- CaMgPd2 (Fm-3m): r²SCAN formation energy from the elements -0.62 eV/atom
- scheelite-type SrZnF4, temperature: 300: Boltzmann equation in PET-MAD, on a structure that the potential relaxed and DFT didn't relative coherence contribution to the lattice thermal conductivity at 300 K (BTE, machine-learned potential) 34 %, fractional four-phonon scattering rate Γ_4/Γ_tot of heat-carrying phonons at 300 K from the Boltzmann transport equation (BTE) using an ML interatomic potential 19 %, phonon mean free path at 50% cumulative lattice thermal conductivity at 300 K (BTE, machine-learning potential) 2.7 nm
- thorium nitride bromide (P4/nmm): HSE06 calculated band gap 3.67 eV
- MnVN2 (P4/mmm): r²SCAN V/N 9.1 Å3/atom
- Sc3PO3 (P6_3/mmc): r²SCAN formation energy from the elements -3.09 eV/atom
- Ca2Al3Si4 (Cmc2_1): r²SCAN, from the optical spectrum Drude plasma energy ħω_p 3.86 eV
- PdSiSe (Pca2_1): HSE06 calculated lowest direct bandgap 0.93 eV
- Ga2Al3 (P4/mmm): r²SCAN formation energy from the elements 0.04 eV/atom